First-principles data

According to derived from HSE06 under pressure (with r²SCAN+rVV10's cells and pressures), CsDyO2 [P63/mmc] (remark: 4f levels left out) has an absolute value of the hydrostatic deformation potential of the HSE06 band gap of 1.11 eV.
According to derived from HSE06 under pressure (with r²SCAN+rVV10's cells and pressures), Rb3DyO3 [C2/m] (remark: 4f levels left out) has an absolute value of the hydrostatic deformation potential of the HSE06 band gap of 1.72 eV.